Calculated properties

silicon, In(Si)–In(Si) center, charge -1, spin 1/2, about D3d symmetry, nucleus: Si with 4 Si at 2.34 to 2.36 Å, 5.83 Å from the atom with the most spin, mean of 6 alike by DD-PBE0 on HSE06 geometries (remark: the isotropic part lacks core polarization) -> isotropic hyperfine constant a(²⁹Si) -13.1 MHz, anisotropic ²⁹Si hyperfine constant b (A∥ = a + 2b) -1.79 MHz
β-silicon nitride, As(N), charge -1, spin 1/2, on the N site with 3 Si at a mean 1.74 Å, about C1 symmetry, nucleus: Si with 4 N at 1.73 to 1.76 Å, 3.17 Å from the atom with the most spin by PBEsol on HSE06 geometries (remark: this charge is never the stable one; the isotropic part lacks core polarization) -> isotropic hyperfine constant a(²⁹Si) -100 MHz, anisotropic ²⁹Si hyperfine constant b (A∥ = a + 2b) -3.57 MHz
4H-silicon carbide, N(i)–F(C) center, 4H polytype, charge +1, spin 1/2, on the hexagonal site of C, about Cs symmetry, nucleus: Si with 4 C at 1.88 Å, 4.26 Å from the atom with the most spin by DD-PBE0 on HSE06 geometries (remark: a lower, rearranged state exists; the isotropic part lacks core polarization) -> isotropic hyperfine constant a(²⁹Si) -12.0 MHz, anisotropic ²⁹Si hyperfine constant b (A∥ = a + 2b) -4.16 MHz